Calculated properties

We ran HSE06@PBE on orthorhombic HfSn₃O₈ (#47) (ε_biax = +3% in the (010) plane) and found that its calculated E_g is 2.85 eV.